Simulation summary

one lithium atom on an unsupported 1H-MoS2 monolayer with two neighbouring columns of sulfur removed by RPBE on r²SCAN+rVV10 geometries (remark: not checked against measurements) -> permeation barrier across the sheet, referenced to the landing site 2.48 eV
amorphous Si3N4, surface groups: 4.3 NH2/nm² + 4.3 NH/nm², GeCl4 adsorbed, 10 Pa gas pressure, 1.16 nm² cell by transition-state theory on r²SCAN+rVV10 (remark: not checked against measurements; includes a surface proton's move; one patch of a glass that a learned potential made; the slab has a lower form) -> log10 of the equilibrium site occupancy (fraction of sites) by the intact molecule at 250 °C, neglecting reactions -3.4